Computed values

HSE06 run on oxygen vacancy near the a-HfO2/a-InGaZn4O7 interface, 0.2 Å into the amorphous HfO2 from interface 1, at a site bonded to 2 Hf + 1 Zn (remark: one site in one model; shallow levels aren't counted; the defect moves or rebonds away from this site; a lower structure may be missing) finished: thermodynamically stable charge state for all Fermi levels in the gap of amorphous InGaZn4O7 = 2 e